Computed values

Within r²SCAN+rVV10, a coherent periodic TiO2/ZrO2 multilayer in the anatase structure with (001)-oriented layers (layer thicknesses of 5 and 1 cation planes, stress-free C2 structure) (remark: not checked against measurements) is found to have an O weight at the valence band maximum (VBM) of 0.97 and a relative contribution of Ti orbitals to the CB edge of 0.98.
Ba4Hf3O10 (Ruddlesden-Popper) ((001) thin film under -2% biaxial strain, SG Cmce) was studied in r²SCAN+rVV10 (remark: not checked against measurements), where its O weight at the valence band maximum (VBM) equals 0.98, its relative contribution of Ba orbitals to the CB edge equals 0.84 and its relative contribution of O orbitals to the CB edge equals 0.16.
Within r²SCAN+rVV10, a (111) superlattice of perovskite BaTiO3 and BaZrO3 (3 and 1 cation planes in turn, stress-free, space group Cm) (remark: not checked against measurements; functionals give different space groups) is found to have an O weight at the valence band maximum (VBM) of 0.99, a relative contribution of Ti orbitals to the CB edge of 0.85, a relative contribution of Zr orbitals to the CB edge of 0.07 and a relative contribution of O orbitals to the CB edge of 0.05.